{"compound": "α-Si₃N₄", "system": "Bᵢ center", "method": "DD-RSH-CAM", "remark": "the guest may have taken a host atom's site", "shortest B–N bond length, q = +1 [Å]": 1.46}